Calculated properties

Task: estimate the r2SCAN result for VBiCaO<sub>5</sub> [P-1].
Answer: E<sub>f</sub> -2.5 eV per atom

Task: estimate the r2SCAN+SOC result for Ti<sub>2</sub>PS<sub>10</sub> [P2<sub>1</sub>2<sub>1</sub>2].
Answer: VB spin splitting 1 meV and SOC-induced conduction-band spin splitting 0.00 meV